rhodium monosilicide (RhSi) (Pnma, #62), point defect W_Si / optB86b-vdW on r²SCAN geometries (remark: not checked against measurements) / defect formation energy of dissolved W, chemical potentials fixed by bulk W and bulk Si: 3.46 eV
moly disilicide (MoSi₂) (I4/mmm, #139), point defect Cr_Si, rich limits from the elemental reference phases or the onset of spontaneous vacancy formation, neglecting secondary compound phases / PBEsol on r²SCAN geometries (remark: not checked against measurements; may not be converged with the cell's size) / solution energy of Cr under Mo-rich conditions, relative to bulk Cr: 1.87 eV / solution energy of Cr under Si-rich conditions, relative to bulk Cr: 2.77 eV